Simulation summary

crystal, system, theory, remark, decadic logarithm of the rate per molecule (s⁻¹) at T = 200 °C with 100 Pa of the co-reactant, decadic logarithm of the rate per molecule (s⁻¹) at T = 300 °C with 100 Pa of the co-reactant, decadic logarithm of the rate per molecule (s⁻¹) at T = 400 °C with 100 Pa of the co-reactant
gas-phase reaction HfMe4 + H2O → HfMe3(OH) + CH4, -, transition-state theory on ωB97M-V//PBE0-D3(BJ), not checked against measurements; a structure keeps a stray imaginary mode; the reactants first form a complex; the barrier from the reactants' complex may be much higher, 3.6, 3.5, 3.5
gas-phase reaction Ni(dmamp)2 + NH3 → Ni(NH2)(dmamp) + Hdmamp, dmamp: 1-dimethylamino-2-methyl-2-propoxo, transition-state theory on PBE0-D3(BJ), not checked against measurements; the saddle lies below the separated products; a ground state's spin is unsure; the products need a change of spin; the barrier from the reactants' complex may be much higher, -4.4, -3.2, -2.3
gas-phase reaction HfF4 + H2O → HfF3(OH) + HF, -, transition-state theory on PBE0-D3(BJ), not checked against measurements; the saddle lies below the separated products; the barrier from the reactants' complex may be much higher, 3.0, 3.1, 3.1
gas-phase reaction WOCl4 + H2O → WOCl3(OH) + HCl, -, transition-state theory on CCSD(T)//PBE0-D3(BJ), not checked against measurements; the barrier from the reactants' complex may be much higher, 0.4, 0.8, 1.2
gas-phase reaction Zn(OMe)2 + H2S → Zn(OMe)(SH) + MeOH, -, transition-state theory on ωB97M-V//PBE0-D3(BJ), not checked against measurements; the reactants first form a complex; the barrier from the reactants' complex may be much higher, 4.6, 4.3, 4.1
the gas-phase reaction MoOCl4 + SiH4 → Mo(O)HCl3 + SiH3Cl, -, transition-state theory on ωB97M-V//PBE0-D3(BJ), not checked against measurements, -5.7, -4.2, -3.1
the gas-phase reaction Ru(EtCp)(dmpd) + HF → Ru(EtCp)F + Hdmpd, "dmpd: 2,4-dimethylpentadienyl", transition-state theory on ωB97M(2)//PBE0-D3(BJ), not checked against measurements; the saddle lies below the separated products; the barrier from the reactants' complex may be much higher, -10.1, -6.5, -4.1
gas-phase reaction Te(NEtMe)2 + NH3 → Te(NH2)(NEtMe) + HNEtMe, -, transition-state theory on r²SCAN-D4//PBE0-D3(BJ), not checked against measurements; the barrier from the reactants' complex may be much higher, -4.0, -2.9, -2.1
gas-phase reaction Ru(EtCp)2 + NH3 → Ru(EtCp)(NH2) + EtCpH, -, transition-state theory on PBE0-D3(BJ), not checked against measurements; the saddle lies below the separated products; the barrier from the reactants' complex may be much higher, -22.4, -17.2, -14.3
gas-phase reaction AsBr3 + H2O → AsBr2(OH) + HBr, -, transition-state theory on ωB97M(2)//PBE0-D3(BJ), not checked against measurements; the barrier from the reactants' complex may be much higher, -4.5, -3.2, -2.3
gas-phase reaction P(OEt)3 + H2O → P(OH)(OEt)2 + EtOH, -, transition-state theory on ωB97M(2)//PBE0-D3(BJ), not checked against measurements; the barrier from the reactants' complex may be much higher, -15.9, -12.7, -10.5
gas-phase reaction Sr(dmap)2 + H2O → Sr(OH)(dmap) + Hdmap, dmap: 1-dimethylamino-2-propoxo, transition-state theory on ωB97M-V//PBE0-D3(BJ), not checked against measurements; the saddle lies below the separated products; the reactants first form a complex; the barrier from the reactants' complex may be much higher, 5.2, 6.1, 6.7
gas-phase reaction WCl6 + H2 → WHCl5 + HCl, -, transition-state theory on ωB97M(2)//PBE0-D3(BJ), not checked against measurements, -9.2, -6.8, -5.1
gas-phase reaction Ti(OiPr)4 + H2O → Ti(OH)(OiPr)3 + iPrOH, -, transition-state theory on ωB97M-V//PBE0-D3(BJ), not checked against measurements; the saddle lies below the separated products; the barrier from the reactants' complex may be much higher, 0.4, 0.7, 1.0
the gas-phase reaction SiMe3Cl + H2O → SiMe3(OH) + HCl, -, transition-state theory on r²SCAN-D4//PBE0-D3(BJ), not checked against measurements; the barrier from the reactants' complex may be much higher, -8.4, -6.5, -5.1
the gas-phase reaction TaMe5 + HF → TaMe4F + CH4, -, transition-state theory on CCSD(T)//PBE0-D3(BJ), not checked against measurements; the reactants first form a complex; the barrier from the reactants' complex may be much higher, 3.1, 3.0, 3.0
gas-phase reaction Rh(MeCp)(CO)2 + NH3 → Rh(NH2)(CO)2 + MeCpH, -, transition-state theory on r²SCAN-D4//PBE0-D3(BJ), not checked against measurements; the saddle lies below the separated products; the barrier from the reactants' complex may be much higher, -10.2, -7.2, -5.8
gas-phase reaction TeEt2 + NH3 → TeEt(NH2) + C2H6, -, transition-state theory on r²SCAN-D4//PBE0-D3(BJ), not checked against measurements; the barrier from the reactants' complex may be much higher, -25.8, -20.7, -17.2
the gas-phase reaction Ir(C5Me5)(cod) + NH3 → Ir(NH2)(cod) + C5Me5H, "cod: 1,5-cyclooctadiene", transition-state theory on ωB97M(2)//PBE0-D3(BJ), "not checked against measurements; the saddle lies below the separated products; the functionals disagree widely; a species has a lower, rearranged form; the barrier from the reactants' complex may be much higher", -20.5, -16.4, -13.8
gas-phase reaction Mo(NtBu)2(NMe2)2 + H2 → Mo(NtBu)2H(NMe2) + HNMe2, -, transition-state theory on r²SCAN-D4//PBE0-D3(BJ), not checked against measurements, -9.1, -6.9, -5.4
gas-phase reaction Si(nPr)(OMe)3 + NH3 → Si(NH2)(OMe)3 + C3H8, -, transition-state theory on PBE0-D3(BJ), not checked against measurements; the barrier from the reactants' complex may be much higher, -21.1, -17.1, -14.3
gas-phase reaction SiPh(OMe)3 + NH3 → Si(NH2)(OMe)3 + C6H6, -, transition-state theory on r²SCAN-D4//PBE0-D3(BJ), not checked against measurements; the barrier from the reactants' complex may be much higher, -17.3, -13.9, -11.5
gas-phase reaction Sn(OEt)4 + H2O → Sn(OH)(OEt)3 + EtOH, -, transition-state theory on CCSD(T)//PBE0-D3(BJ), not checked against measurements; the saddle lies below the separated products; the reactants first form a complex; the barrier from the reactants' complex may be much higher, 2.4, 2.4, 2.3
gas-phase reaction InMe2(dmp) + HF → InMe2F + NMe2Pr, dmp: 3-dimethylaminopropyl, transition-state theory on ωB97M(2)//PBE0-D3(BJ), not checked against measurements; the barrier from the reactants' complex may be much higher, -0.6, 0.0, 0.4